crystal	symmetry	functional	net magnetic moment μ [μB/atom]
MgSb2S4	Cmc21	r2SCAN+rVV10	0.0